Computed values

compound, system, method, remark, result
an extra Mo atom in amorphous SiOₓ with x = 1.5, "charge 0, mean over cells", DFT-r2SCAN, not checked against measurements; the glass is a bond-switching model; an electronic state is unsure, "E_m (10 Å, from lowest-energy site) 3.95 eV"
gas-phase electron-impact dissociative ionization TeF + e⁻ → F⁺ + Te + 2e⁻, -, PBE0-D3(BJ)//ωB97X-D3(BJ), not checked against measurements, 0 K thermochemical limit for the reaction 20.86 eV